Calculated properties

reaction Cu(dmap)2* → Cu(dmap)* + dmap* on Al/Cu-terminated θ-CuAl2(101), dmap: 1-dimethylamino-2-propoxide by r2SCAN+rVV10//rev-vdW-DF2 (remark: this method puts whole depositions too far uphill; a bond is so stretched that an adsorbate may be little more than its pieces) -> energy of reaction with all species adsorbed separately -1.61 eV
ionization of [Au(C2H3O2)(H2O)] in water to its conjugate base [Au(C2H3O2)(OH)]⁻ and H⁺, ligand, in any protonation state: acetate by ωB97M-V/SMD//B3LYP-D4 with no outer waters and a literature proton hydration energy (remark: this method missed its lab check; the method's mean absolute error on like measurements is 4.1 log units) -> −log₁₀ Ka (T = 25 °C) 3.9, standard reaction free energy ΔG° at 25 °C 22.2 kJ mol⁻¹
amorphous In-Ga-Zn-O (In:Ga:Zn = 4:1:1), O atom (bonded to 3 In; 3.16 Å from the defect) at an O vacancy (charge 0; the missing O was bonded to 4 In; nearest metals In at 1.9 Å, In at 2.2 Å, In at 2.3 Å, In at 2.7 Å and In at 3.9 Å) by LAK on r2SCAN geometries (remark: such values missed their lab check; a learned potential made the glass) -> oxygen-17 quadrupolar coupling C_Q 4.76 MHz
amorphous Ga-Zn-O with Ga:Zn = 5:1, Ga atom (neighbours O at 1.83, 1.83 and 1.88 Å; H at 1.62 and 2.17 Å; nearest metal Ga at 3.05 Å; 1.62 Å from the defect) at an O vacancy holding two H (charge 0; as two H on metals; the missing O was bonded to 3 Ga; nearest metals Ga at 1.7 Å, Ga at 1.9 Å, Ga at 2.3 Å, Ga at 3.3 Å and Ga at 3.4 Å) by LAK ΔSCF on r2SCAN geometries (remark: not checked against measurements; a learned potential made the glass) -> ΔBE(Ga 2p) relative to the Ga mean in the defect-free film 0.21 eV
o-HfO2 in #29, La substitutional on Hf next to a Ta substitutional on Hf, in its lowest form at each charge by r2SCAN (remark: not checked against measurements) -> V_rel (q = -3, EF = VBM) 18.4 Å3, relaxation volume (charge state -3, electron reservoir at the CBM) 13.1 Å3
α-cristobalite SiO2(101) with 4.9 single silanols per nm², then modified (added HCl: 1.2 per nm²), recoil ejection of H2O from the surface, kick along the outward normal to the group H2O as a whole, which has 1 O-Si bond to the surface and whose O lies 1.40 Å below the highest atom, 1.63 nm² cell at 0 K by r2SCAN (remark: on a coarse k-mesh that may miss the band edges) -> calculated initial band gap of the slab (before the kick) 5.56 eV
bixbyite In2O3 in #206, Bi substitutional on In, charge +1, spin 1/2, on the In site with 6 O at a mean 2.19 Å, about C2 symmetry, nucleus: In with 6 O at 2.12 to 2.26 Å, 3.42 Å from the atom with the most spin, mean of 2 alike by DD-PBE0 on HSE06 geometries (remark: the sign means little, as η is near 1) -> ¹¹⁵In nuclear quadrupole coupling constant -83.9 MHz
isolated Ga adatom on a 1T-HfS2 monolayer by transition-state theory on r2SCAN+rVV10 (remark: this method missed its lab check on barriers; may depend on the cell and k-mesh) -> per-path rate constant for hopping in the lowest-barrier direction at 25 °C 1.3e+10 s⁻¹, per-path rate constant for hopping in the lowest-barrier direction at 100 °C 3.3e+10 s⁻¹
cubic Sc2O3 in Ia-3, interstitial S, in the lowest form on its migration path by r2SCAN (remark: a rival form or path lies close; not checked against measurements) -> lowest eigenvalue of the elastic dipole tensor in charge state +2, with the Fermi level at the VBM (positive for lattice expansion) 14.7 eV, elastic dipole tensor, middle principal component, q = +2, EF at VBM, positive if the defect expands the lattice 17.3 eV, elastic dipole tensor, max. principal value (q = +2, EF at VBM, > 0 for expansion) 21.8 eV
amorphous In-Ga-Zn-O (In:Ga:Zn = 3:2:1), O atom (neighbours Ga at 1.90 Å (which has 4 O), Ga at 1.94 Å (3 O), Zn at 2.09 Å (4 O), In at 2.12 Å (6 O); 2.84 Å from the defect) at an O vacancy holding one H (charge -1; as H on metal; the missing O was bonded to 1 In, 1 Ga and 1 Zn; nearest metals In at 1.7 Å, Ga at 1.8 Å, Ga at 2.7 Å, Ga at 3.1 Å and In at 3.7 Å) by LAK on r2SCAN geometries (remark: such values missed their lab check; a learned potential made the glass; metals trap two of the electrons, and in HSE06 such forms are almost never as stable as charge +1; includes a lasting rearrangement of the glass; the sign means little, as η is near 1) -> oxygen-17 quadrupolar coupling C_Q -1.87 MHz, asymmetry ηQ of the quadrupole coupling tensor 0.94
reaction Ru(cymene)(tmm)* → Ru(cyclo[C(C(CH3)2)CHCHC(CH3)CHCH])(tmm)* + H* on Ru(0001) precovered with 1.9 tmm per nm², 1.59 nm² cell, cymene: p-cymene, tmm: trimethylenemethane by harmonic transition-state theory on rev-vdW-DF2 (remark: this method missed its lab check on clean surfaces' barriers; the barrier may be too high, as the path starts above the reactants' lowest state; any barrier to entering the layer is left out; may be too fast, as any rise to the separated fragments isn't counted) -> log10 of the reactive sticking coefficient at 300 °C, neglecting site blocking by the layer -4.7
vertically stacked bilayer of ZrSSe over PtSe2 (ZrSSe ordered S-Zr-Se from below) at the midway point between AbC AcB and AbC BaC stacking, sites lettered from the bottom, anions in capitals, strained to a common lattice by r2SCAN+rVV10 (remark: not checked against measurements) -> E − E(AbC AcB) 5.96 meV per unit cell, interlayer separation measured between the facing planes of atoms 3.192 Å, electrostatic potential of the top vacuum region relative to the bottom one -39.8 mV
one HF molecule on free-standing graphene with a trivacancy, dissociated and chemisorbed by RPBE-D3(0) on r2SCAN+rVV10 geometries (remark: bonds of the sheet break open; one such state, which may not be the lowest) -> total magnetization 0.99 μB
decomposition of adsorbed AlF to Al and F adatoms over aluminum-terminated NiAl(100) by rev-vdW-DF2 -> transition-state Al–F bond length for the bond being broken 3.09 Å, magnitude of the TS imaginary frequency with the slab atoms held fixed 70 1/cm, total net Bader charge of the adsorbed species in the TS geometry -0.83 e, ZPE(TS) − ZPE(reactant state) -0.02 eV
hexagonal Ti in #194, freestanding 1.16-nm-diameter nanowire oriented along the [2-1-10] direction, 18 atoms per repeat by RPBE on rescaled r2SCAN geometries (remark: this method missed its lab check on elements' work functions; partly reconstructed from the ideal cut) -> electron work function 3.57 eV
gas-phase ion-pair formation e⁻ + GeH2(NMe2) → GeH2⁻ + NMe2⁺ (rearranged) + e⁻ by CCSD(T)//ωB97X-D3(BJ) (remark: not checked against measurements) -> thermodynamic threshold (T = 0 K) 6.80 eV
amorphous In-Ga-O with In:Ga = 1:2, O atom (bonded to 2 In and 2 Ga at 1.87 to 2.34 Å), defect-free, quenched sample 5 by r2SCAN (remark: such values missed their lab check; a learned potential made the glass) -> oxygen-17 quadrupolar coupling C_Q -2.74 MHz, asymmetry ηQ of the quadrupole coupling tensor 0.29
β-Si3N4(0001) with 6.0 NH2 and 6.0 NH per nm² after 4.0 NH2 per nm² were exchanged for Cl, one impact of a neutral 25 eV Ar atom, incident along the normal, aimed at a point 0.1 Å from the highest Si atom, on a line that passes 0.53 Å from H 0.8 Å above the top and 0.93 Å from N at the top, slab at 0 K, at the moment of the greatest force on the projectile by r2SCAN molecular dynamics (remark: one trajectory, not a mean) -> projectile force F_proj 14.6 eV/Å, projectile–nearest N distance 1.92 Å, depth of the projectile relative to the highest host atom (positive below, negative above) -1.28 Å
amorphous In-Zn-O with In:Zn = 1:2, O atom (bonded to 4 Zn; 3.16 Å from the defect) at interstitial H (charge -1; as a hydroxyl; nearest metals In at 2.4 Å, Zn at 2.5 Å, Zn at 2.5 Å, In at 2.6 Å and Zn at 3.4 Å) by r2SCAN (remark: such values missed their lab check; a learned potential made the glass; it may ionize in a larger cell; metals trap two of the electrons, and in HSE06 such forms are almost never as stable as charge +1) -> oxygen-17 quadrupolar coupling C_Q -1.66 MHz, asymmetry ηQ of the quadrupole coupling tensor 0.51
tetragonal RuO2 in #136, nitrogen trapped by the oxygen vacancy by r2SCAN+rVV10 on rescaled r2SCAN geometries (remark: not checked against measurements; run without spin, though r2SCAN would give the crystal moments) -> log10 of the vacancy concentration per host atom required to trap 50% of the N at 100 °C -73.8, log10 of the vacancy concentration per host atom required to trap 50% of the N at 400 °C -40.7, log10 of the vacancy concentration per host atom required to trap 50% of the N at 800 °C -25.4
the aqueous cleavage of the Si-O bond of Si(NH2)2(OH)-OSiH3 (a cluster model of silicon oxynitride) by HF with H3PO4, 3 further explicit waters, etchant at 1 mol/L, its parts already together, associative path by ωB97M-V/SMD//B3LYP-D4 (remark: this method missed its lab check; in ωB97M-V/SMD it lies below a neighboring minimum, so is no barrier from that side) -> ΔG(isolated reactants → H-transfer TS4) at 25 °C -75.2 kJ mol⁻¹, G_rel (TS5, H transfer, 25 °C, zero at separated reactants) -69.0 kJ mol⁻¹
wurtzite AlN in #186, Ga substitutional on Al next to a missing Al atom, charge -1, spin 1, about C1 symmetry, nucleus: Ga with 4 N at 1.91 to 1.95 Å, part of the defect, 3.78 Å from the atom with the most spin by HSE06 (remark: the isotropic part lacks core polarization) -> principal value of A(⁶⁹Ga) closest to zero -42.0 MHz, ⁶⁹Ga principal hyperfine coupling constant (second largest in magnitude) -46.4 MHz, largest-magnitude principal value of the ⁶⁹Ga hyperfine tensor -47.6 MHz
bare molybdenum (110) substrate, band of the C-H stretch of CH3 bonded to N (the higher in wavenumber of 2 such; 2 modes per cell) at the reacting site before the step NMe2* + H* → HNMe2 (earlier: HNMe2 dissociates at a bond to H), 1.1 nm² cell by rev-vdW-DF2 (remark: not checked against measurements) -> infrared band strength per cell for out-of-plane polarisation 61 km/mol
Si(100)-p(2×2) buckled-dimer surface, adsorbate-free, reaction AlMe2* → AlMe* + Me* (further dissociation; following AlMe3 → AlMe2* + Me*; the grafted Al is bonded to two Si of the surface), 1.18 nm² cell by HSE06-D3(BJ)//r2SCAN+rVV10 (remark: its k-points omit Γ, so the gap may be too wide) -> calculated gap between the highest occupied and lowest unoccupied levels of the unreacted thin slab (surface states included) 0.89 eV, highest occupied level of the slab relative to the vacuum level before the reaction -5.33 eV, slab LUMO energy relative to vacuum before the reaction step -4.43 eV, calculated E_gap (thin slab, incl. surface states, TS) 1.19 eV, calculated E_gap (thin slab, incl. surface states, products adsorbed) 0.85 eV
amorphous In-Zn-O with In:Zn = 1:5, Zn atom (bonded to 4 O; 2.40 Å from the defect) at interstitial H (charge +1; as a hydroxyl; nearest metals Zn at 2.2 Å, Zn at 2.3 Å, Zn at 2.4 Å, Zn at 2.5 Å and Zn at 2.6 Å) by r2SCAN (remark: such values missed their lab check; a learned potential made the glass) -> ⁶⁷Zn quadrupolar coupling constant C_Q -19.1 MHz, asymmetry ηQ of the quadrupole coupling tensor 0.50
zinc-blende CdTe, Ag substitutional on Cd next to a P substitutional on Te, charge +2, atom: P with 1 Ag at 2.33 Å and 2 Te at 2.58 Å, part of the defect by r2SCAN -> ground-state Bader charge of P -0.19 e
clean β-Ga2O3(010) surface, Cl atom (bonded to 2 Ga of the surface) of reacted MoO2Cl2 (split into ClMoO2 (on Ga and O) and Cl (on Ga)), coverage 0.73 per nm² by r2SCAN ΔSCF on r2SCAN+rVV10 geometries (remark: its lab check passed, but had no case like this; the surface is metastable, as it has a lower form; other products may be lower) -> BE(Cl 2p3/2) relative to E_vac of the surface prior to adsorption (single-line experimental calibration) 205.31 eV
reaction Rh(CH2CHCHCH2)(Cp)* → Rh(cyclo[CCHCHCHCH])(CH2CHCHCH2)* + H* on Rh(211) precovered with 7.3 CO per nm², 1.78 nm² cell by harmonic transition-state theory on r2SCAN+rVV10//rev-vdW-DF2 (remark: the same calculation in rev-vdW-DF2 missed its lab check on clean surfaces' barriers; the slab's lower magnetic state isn't used; may be too fast, as any rise to the separated fragments isn't counted) -> log₁₀ of the forward rate constant kf (s⁻¹) at 200 °C 1.1, log₁₀ of the forward rate constant kf (s⁻¹) at 300 °C 3.2, log₁₀ of the forward rate constant kf (s⁻¹) at 400 °C 4.7, log10 of the reactive sticking coefficient at 300 °C, neglecting site blocking by the layer 0.0
bare rutile GeO2(110), ordered monolayer of the amine C10H6F17N (R-NH2 → RNH2*, R = 1H,1H,2H,2H-perfluorodecyl), 2.24 molecules per nm², 2 per cell by rev-vdW-DF2 (remark: not checked against measurements; sensitive to the slab's thickness) -> monolayer formation energy per molecule from the uncoated substrate and the vapor (negative values favorable) -2.49 eV, monolayer formation energy per unit area from the uncoated surface and the gas (negative if favourable) -5.6 eV/nm²
Si dangling bond back-bonded to three C atoms near the interface of SiO2 on the polar faces of 4H-SiC (model 3), 0.6 Å into the 4H-SiC from interface 1, the Si face, (0001), of 4H-SiC against SiO2, total charge 0, reaction: Si• + HF → Si-F + H by RPBE (remark: one path at one site in one model; the released atom ends up bonded, not free; not checked against measurements) -> initial-state energy, EIS, with the lone neutral dangling bond and HF in the gas phase as the energy zero 0.11 eV, transition-state energy, ETS, with the bare neutral dangling bond and HF in the gas phase as the energy zero 1.22 eV, energy of the reaction-path end point relative to the neutral dangling bond and HF at infinite separation -2.11 eV
one Ag adatom on the Cu(100) surface biaxially compressed by 3% by r2SCAN+rVV10 -> minimum adatom–Cu distance in the ground-state adsorption geometry 2.58 Å, height above the topmost atom of the clean surface at the most stable adsorption site 1.93 Å, Bader charge at the lowest-energy site -0.04 e, absolute value of the Hirshfeld-projected spin moment on the adatom, most stable site 0.00 μB
orthorhombic Si2CN4 in #41, Cr substitutional on Si by DD-RSH-CAM -> shortest Cr–N bond length, q = -1 1.93 Å, off-centre displacement of the Cr atom at charge -1 0.24 Å, shortest Cr–N bond length, q = -2 2.02 Å, off-centre displacement of the Cr atom at charge -2 0.34 Å, shortest Cr–N bond length, q = -4 2.04 Å, off-centre displacement of the Cr atom at charge -4 0.60 Å